Computed values

HgSeSn2Te2 (C2); DFT-PBEsol; theoretical band gap 0.00 eV
Mg4PdAl, (100) film, about 10 Å thick; DFT-HSE06; theoretical band gap 0.00 eV
Fe4Ge, slab cut parallel to the (110) plane, approximately 9 Å thick, with Os on the outermost Fe sites; DFT-HSE06; theoretical band gap 0.00 eV
Au2Zn4Zr3, slab cut parallel to the (001) plane, ~14 Å slab cut parallel to {10-11} of the hexagonal parent structure, with Mg occupying the outermost Zn sites; HSE12s; theoretical band gap 0.00 eV